Computed values

With HSE06 ΔSCF on r2SCAN+rVV10 geometries, we obtain for a C atom (bonded to 3 H and O) of intact adsorbed MeOH on bare a-InGaZnO4 (at a coverage of 0.86/nm²) (remark: its lab check passed, but had no case like this; one small patch, and a learned potential made the glass) an EB(C 1s) (adsorbate-free surface E_vac = 0, calibrated to one experimental line) of 292.80 eV. With DD-r2SCAN, we obtain for Zr incorporated on the Si sublattice (Zr_Si) in β-silicon nitride in P63/m (spin magnetic moments of 0 and 1 μB in charge states 0 and -1, respectively) an E(0/1−) - E_VBM of 5.03 eV and an E_CBM - E(0/1−) of 1.92 eV. With r2SCAN on r2SCAN+rVV10 geometries, we obtain for a surface W atom (bonded to 10 W, and to C of the adsorbate; 0.1 Å above the adsorbate-free surface's top heavy atom; one of 2 alike) beside the adsorbed product of the step CoCp(CO)2 → Co(C5H5)(CO)* + CO* on bare W(110) (coverage 0.88 per nm²) (remark: the product may have lower forms) a ground-state q_Bader(W) of 0.29 e, a Bader charge of W with the core hole (hole charge included) of -0.29 e and a difference between the highest and lowest initial-state W 4f7/2 shifts of like atoms of 0.17 eV. Calculations on HfI4 adsorbed on a full inhibitor layer of bis(dimethylamino)dimethylsilane (bound by SiMe2(NMe2)2 + H* → SiC4H12N* + C2H7N; 1.7 per nm²) on non-crystalline HfO2 with 6.7 surface OH groups per square nanometer (1.19 nm² supercell) with transition-state theory on ωB97M-V//r2SCAN+rVV10 (remark: not checked against measurements; one patch of a glass that a learned potential made; with estimated vibrations) yield an Arrhenius activation energy of molecular desorption at 250 °C of 0.63 eV, a log10 of the rate constant for non-dissociative desorption in s⁻¹ at 150 °C of 10.2, a log10 of the rate constant for non-dissociative desorption in s⁻¹ at 250 °C of 11.7 and a log10 of the rate constant for non-dissociative desorption in s⁻¹ at 350 °C of 12.7. Calculations on bis(tert-butylimido)bis(dimethylamido)molybdenum adsorbed on amorphous WO3 with 4.1 OH per nm² (a model of tungsten's native oxide) (1.46 nm² cell) with HSE06-D3(BJ)//r2SCAN+rVV10 (remark: not checked against measurements; one patch of a glass that a learned potential made) yield an E_ads of the molecule (negative = bound) of -1.30 eV. Calculations on an O atom (bonded to C; one of 4 alike) of intact adsorbed Mo(CO)6 on Ir(111) with one fcc-bound O atom per four top-layer Ir atoms (2×2 periodicity) (at a coverage of 0.98/nm²) with RPBE ΔSCF on r2SCAN+rVV10 geometries (remark: not checked against measurements; partly dissociated, with a bond stretched by over 18%; at best metastable, as a reacted form is lower; a bond of the surface opens) yield an O 1s XPS chemical shift (work function of the adsorbate-free surface added) from O bound to C in gas-phase molybdenum hexacarbonyl of -1.63 eV. With rev-vdW-DF2, we obtain for the reaction CN* → C* + N* on Si-terminated CoSi2(111) precovered with 16.1 Si per nm² (surface cell area 1.12 nm²) (remark: this method missed its lab check on clean surfaces' barriers; the saddle has no imaginary mode on a rigid slab; the surface itself rearranges) an activation energy from the adsorbed reactant of 1.78 eV and a TS energy shift, covered minus clean surface, gas-referenced of -0.45 eV. With r2SCAN meta-GGA, we obtain for an Al–C defect pair (Al_Si–C_i) in c-silicon (charge -1, Cs symmetry, local vibrational mode: the 2nd highest of 3) a wave number within the harmonic approximation of 794 cm⁻¹, a harmonic wavenumber for a supercell of 64 lattice sites with single-k-point sampling of 770 cm⁻¹, a harmonic frequency with ¹³C substituted for ¹²C at the defect C atom of 772 cm⁻¹ and a harmonic wavenumber for ²⁸Si → ³⁰Si substitution at a site 1.75 Å from the C atom of the defect of 789 cm⁻¹. With r2SCAN-D4//ωB97X-D3(BJ), we obtain for gaseous Si(vinyl)F2 (name: difluoro(vinyl)silicon) (remark: not checked against measurements) an ionization energy without geometry relaxation of 8.78 eV, an AIE of 7.56 eV, an EA_v of 0.93 eV, an adiabatic electron affinity (EA_a) of 1.54 eV and a vertical detachment energy of the anion of 2.20 eV. With HSE06 on r2SCAN geometries, we obtain for an In atom (with a share of the trapped electrons; neighbours O at 2.05, 2.08, 2.27, 2.33 and 2.59 Å; nearest metal In at 2.82 Å; 3.59 Å from the defect) at interstitial H (charge -1; as a hydroxyl; nearest metals Zn at 2.2 Å, In at 2.5 Å, In at 2.7 Å, Ga at 3.3 Å and Ga at 3.3 Å) in amorphous In-Ga-Zn oxide (In:Ga:Zn = 3:1:2) (remark: such values missed their lab check, which had only other elements; a learned potential made the glass; the structure isn't a minimum in HSE06; it may ionize in a larger cell; metals trap two of the electrons, and in HSE06 such forms are almost never as stable as charge +1; includes a lasting rearrangement of the glass) a ¹¹⁵In quadrupolar coupling constant C_Q of 252 MHz and an asymmetry parameter η of the electric field gradient tensor of 0.76. With transition-state theory on rev-vdW-DF2//r2SCAN+rVV10, we obtain for trimethylgallium adsorbed on non-crystalline SiO2 with 4.1 surface OH groups per square nanometer (at a gas pressure of 10 Pa, in a 1.45 nm² simulation cell) (remark: not checked against measurements; one patch of a glass that a learned potential made; the slab has a lower form) a log10(equilibrium coverage) of the molecularly adsorbed species at 250 °C, as a fraction of sites and with reactions neglected of -9.2. Calculations on Si–O scission in Si(OH)F2-OH(aq) by HF + H3O⁺ (microsolvated by 3 additional H2O, c(preassociated etchant) = 1 mol/L, associative path) with PBE0-D3(BJ)/SMD//B3LYP-D4 (remark: this method missed its lab check) yield a G_rel of the reactant complex (RC) at 25 °C, with the infinitely separated reactants set to zero of 26.0 kJ/mol, an activation free energy from the separated reactants to the first transition state (Si–F bond formation) at 25 °C of 49.9 kJ/mol, a Gibbs free energy at 25 °C of adduct intermediate Int1 referenced to the infinitely separated reactants of 20.6 kJ/mol, a relative Gibbs energy of TS2 (hydrogen transfer, 25 °C, separated reactants as zero) of 22.3 kJ/mol, a G(INT2, adduct) − G(separated reactants) at 25 °C of 11.9 kJ/mol and a free energy of the third transition state (Si-O bond breaking) with respect to the isolated reactants at 25 °C of 31.4 kJ/mol.